{"compound": "Mg₄RbSb₃", "space_group": "P4/mmm", "system": "at 2 GPa", "method": "MACE-MPA-0 (machine-learned potential)", "average volume per atom [A^3/atom]": 29}